Task: estimate the r2SCAN meta-GGA result for Ru2BiO6 [P-31m].
Answer: E_form -1.10 eV/atom

Q: What does DFT (PBEsol) give for In₂AlGa₃N₂As₄ [P1]?
A: The E_form is -0.20 eV/atom.

Q: What does r2SCAN meta-GGA give for MgRh3In2 [Cmmm]?
A: The E_form is -0.58 eV/atom.

Q: What does r2SCAN meta-GGA give for Na₆OTe₂ [P-3m1]?
A: The E_form is -1.18 eV/atom.

Task: estimate the r2SCAN meta-GGA result for HfNbCoSi2 [C2/m].
Answer: E_form -0.76 eV/atom

Q: What does r2SCAN meta-GGA give for Cs₂RbNbOF₅ [I4mm]?
A: The E_form is -3.02 eV/atom.

Q: What does r2SCAN meta-GGA give for the tantalum germanide TaGe [P2₁3]?
A: The E_form is -0.31 eV/atom.

Task: estimate the DFT (PBEsol) result for BaMnAs2O8 [C2/m] (remark: not the ground state).
Answer: E_form -1.78 eV/atom

Q: What does SevenNet-0 (machine-learned potential) give for NaAlPb2O6 [R3]?
A: The E_form is -1.52 eV/atom.

Task: estimate the r2SCAN meta-GGA result for the yttrium ruthenium antimonide Y₆RuSb₂ [P-62m].
Answer: E_form -0.79 eV/atom

Task: estimate the BEEF-vdW result for the tantalum cobalt silicide TaCo₆Si₆ [P6/mmm] (remark: doubtful: it includes the strain energy of another functional's geometry).
Answer: E_form -0.46 eV/atom

Task: estimate the SevenNet-0 (machine-learned potential) result for the calcium palladium platinum oxide Ca₂PdPtO₆ [P312].
Answer: E_form -1.48 eV/atom